Computed values

[r2SCAN] ReRuFeAl (F-43m) (remark: doubtful): ΔEf = -0.10 eV per atom
[HSE06] TaAs (Cmcm): calculated energy band gap = 0.00 eV
[r2SCAN] Ag2CuSbSe4 (Pmm2): calculated energy band gap = 0.00 eV
[r2SCAN+rVV10] C5H13O3P (P21/c), at 2 GPa: conduction-band effective mass = 0.74 mₑ
[r2SCAN] AgZnIn₂ (R-3m): DOS within ~0.2 eV of EF = 0.311 states/eV per atom
[HSEsol] LaCoNb₂O₇Br (P4/mmm), +1.5% (001) biaxial strain: net magnetization = 0.25 μ_B/atom
[optPBE-vdW] AuSbS₂ (Pnma), at a pressure of 3 GPa: calculated min. direct gap = 0.877 eV
[SevenNet-l3i5 (machine-learned potential)] IrCo₁₁ (P-62m) (remark: without LO-TO splitting): highest Γ-point phonon frequency = 284 1/cm
[HSE12s] YB6 (Pm-3m): calculated energy band gap = 0.00 eV
[r2SCAN] NpN (Fm-3m) (remark: doubtful): ΔEf = -1.64 eV per atom [experimental value: formation enthalpy -305 kJ/mol (298.15 K, assessed value, from vaporisation data near 2000 K, vapour pressure measurements)]
[MEAM (force field)] Mn₅Co (P-62m), [0001], [11-20] shear strain component = +1.5%: strain energy = 0.269 meV atom⁻¹, shear stress = 0.481 GPa
[r2SCAN] Si₃C₂Ge (Cm), +0.75% (001) biaxial strain: DOS within ~0.4 eV of EF = 0.126 states/eV per atom
[PET-OMat-S (machine-learned potential)] La₅As₄P (I4/mmm) (remark: without LO-TO splitting): highest Γ-point phonon frequency = 225 1/cm
[r2SCAN] Y3Sc3AsSe5 (Cm): DOS within ~0.4 eV of EF = 0.488 states/eV per atom
[PBEsol] Ni₈Zn (I4/mmm): minimum optical phonon frequency ω_min at the Γ point (imaginary modes negative) = 170.3 1/cm
[PET-OMat-S (machine-learned potential)] NbMo₈ (I4/mmm): minimum optical phonon frequency ω_min at the Γ point (imaginary modes negative) = 135.6 1/cm